DFT results

r2SCAN meta-GGA gives monoclinic Pr5Ru2O12 (C2/m) a net magnetic moment excluding 4f moments of 0.00 μB per formula unit.